Computed values

r²SCAN+rVV10 run on clean copper (111) surface, reaction HfCpCl3 → HfCl3* + C5H5* (HfCpCl3 = trichloro(cyclopentadienyl)hafnium) at a full inhibitor layer of aniline (bound by aniline → C6H6N* + ½ H2; 5.4 per nm²), less one molecule per cell,, 1.48 nm² supercell (remark: not checked against measurements; the top may be a constrained point on the way into the layer) finished: ETS − E(separated reactants) = 1.82 eV, Ea from the adsorbed state = 2.38 eV, ΔETS, inhibited minus uninhibited surface, each at its best site = 1.97 eV